Calculated properties

* Al2ScY3N6 (space group C2): DFT-PBE (remark: doubtful: the cell and its end members may not have kept one structure) E_mix (ref. Sc2AlN3 and Y2AlN3, both Immm) 19.80 meV/atom
* Al2Sc3YN6 (space group C2): DFT-PBE (remark: doubtful: the cell and its end members may not have kept one structure) E_mix (ref. Sc2AlN3 and Y2AlN3, both Immm) 24.56 meV/atom